DFT results

We ran HSE06 hybrid DFT on a mercury atom occupying a gallium lattice site in wurtzite gallium nitride and found that its nearest-neighbour distance dNN of Hg (neighbour: N), charge +1 is 2.13 angstrom, its mercury displacement from the lattice site in the +1 charge state is 0.09 angstrom, its nearest-neighbour distance dNN of Hg (neighbour: N), charge 0 is 2.17 angstrom, its mercury displacement from the lattice site in the 0 charge state is 0.10 angstrom, its nearest-neighbour distance dNN of Hg (neighbour: N), charge -1 is 2.19 angstrom and its mercury displacement from the lattice site in the -1 charge state is 0.06 angstrom.